First-principles data

Compound, Symmetry, System, Theory, Result, measured
Mo3O7F2, Amm2, -, r²SCAN, magnetic moment per atom 0.00 μ_B/atom, -
ScNb3O6, P6322, "gap: HSE06, wavelength: 1550, thickness: 500", "r²SCAN with independent particles and HSE06's gap, at 1550 nm", sub-direct-gap refractive index n(1550 nm) 2.96; double refraction at 1550 nm (if that is longer than the direct-gap wavelength) 0.884, -
NbO2, I41/a, -, r²SCAN+rVV10, density ρ 5.94 g/cc; E_hull (compound itself excluded from the hull) -41 meV atom⁻¹; atomisation energy per atom 6.97 eV atom⁻¹, "NbO2 (tetragonal, I41/a): density = 5.9 g/cm³ (theoretical density), cohesive energy = 6.9272 eV per atom (0 K)"
K2NaPO4, Pnma, -, r²SCAN, ΔHf -2.40 eV atom⁻¹, -